DFT results

According to r²SCAN, palladium at an interstitial site (Pd_i) in 3C-carborundum (F-43m, #216) has a nearest-neighbor Pd-C distance (charge state +2) of 1.88 Å, a nearest-neighbor Pd-C distance (charge state +1) of 1.98 Å and a nearest-neighbor Pd-C distance (charge state 0) of 2.08 Å.
At the rev-vdW-DF2 level, solid Mo(C5H4tBu)2Br2 (molecular crystal structure, sp. gr. P21212, primitive cell containing 2 f.u.) (remark: this method missed its lab check on differences between like compounds; melting and decomposition are ignored; this method overstates metal-organics' vapor pressures, on average over tenfold; this functional's sublimation energies depend on the pseudopotentials) shows a log10 of the 25 °C saturation vapor pressure in Pa of -9.9, a log10 of the 225 °C saturation vapor pressure in Pa of 0.6, a log10 of the 275 °C saturation vapor pressure in Pa of 2.0, a log10 of the 325 °C saturation vapor pressure in Pa of 3.2 and a sublimation point at 1 Torr of 551 K.
According to PBEsol ΔSCF on r2SCAN+rVV10 geometries, a Si atom (in C6H15O3Si; bonded to 3 O, and to 2 O of the surface) of the adsorbed product of the step O-H* + Si(OEt)4 → O-Si(OEt)3* + EtOH on hydroxylated monoclinic HfO2(-111), with 2.3 terminal OH and 2.3 bridging OH per nm² (coverage 0.76 per nm²) (remark: not checked against measurements; the product may have lower forms) has a core-level Si 2p3/2 binding-energy shift (relative to Si bonded to 4 O in gaseous Si(OEt)4) of -0.42 eV.
According to r2SCAN with semicore states, a Ga atom (bonded to 5 O at 1.85 to 2.05 Å) in InGaZnO4 (amorphous, low density, 5.24 g/cm³) (pristine structure from quench run 1) (remark: such values missed their lab check; a learned potential made the glass; the sign means little, as η is near 1) has a NQCC C_Q for Ga-71 of 9.2 MHz.